{"formula": "LaMgGa3O7", "sg": "Cmm2", "xc": "r2SCAN+U, at the ground state's structure", "estimated depth of the Ce³⁺ 5d level below the conduction band edge [eV]": -0.36}
{"formula": "InTi7N8", "sg": "Fm-3m", "case": "Vac_N⁰", "xc": "DFT (r2SCAN)", "net magnetic moment of the vacancy supercell relative to the pristine supercell [μ_B]": 0.00}
{"formula": "perovskite potassium nickel trifluoride", "xc": "DFT (r2SCAN)", "ΔHf [eV per atom]": -2.6}
{"formula": "Zn3BeS4", "sg": "R3m", "xc": "DFT (r2SCAN)", "density [g/cc]": 3.78, "energy relative to competing phases [meV atom⁻¹]": 36, "E_coh [eV per atom]": 3.50}
{"formula": "VNiGa", "sg": "P4mm", "xc": "DFT (r2SCAN)", "total magnetic moment per atom [μB/atom]": 0.0}
{"formula": "BaSr7Ti8O24", "sg": "Pm-3m", "xc": "DFT (r2SCAN)", "ε_STH − ε_VBM [eV]": 0.93, "self-trapped hole (STH) binding energy [eV]": 0.20}
{"formula": "MgZr4N5", "sg": "I4/m", "case": "interstitial O", "xc": "DFT (PBEsol)", "binding energy Eb of one inserted O atom [eV]": 0.22, "ΔV on adding one O atom [Å3]": 11.3, "O-induced change in net cell magnetic moment (one atom added) [μ_B]": 0.00}
{"formula": "ErRhP", "sg": "I41md", "xc": "DFT (r2SCAN)", "incompressibility [GPa]": 148}